Simulation summary

r2SCAN+rVV10//rev-vdW-DF2 run on *MoOCl4 → *MoCl4 + *O on Mo(110) predosed with chlorine to 5.3 atoms nm⁻², simulation cell of 1.12 nm² in the surface plane (remark: this method puts whole depositions too far uphill; the layer rearranges into a higher form than its reference, and a lower one may exist; it may split as it lands) finished: ΔE_r (each adsorbed species calculated separately) = -1.05 eV
RPBE//r2SCAN+rVV10 run on Ru(0001) with 4.0×10¹⁴ Cl/cm² on its terrace, etch step *RuCl + *Cl → RuCl2(g) (the Ru is an adatom, and takes Cl from the terrace), lateral cell area of 1.01 nm² (remark: not checked against measurements; the product is barely a minimum) finished: reaction energy excluding product desorption = 0.45 eV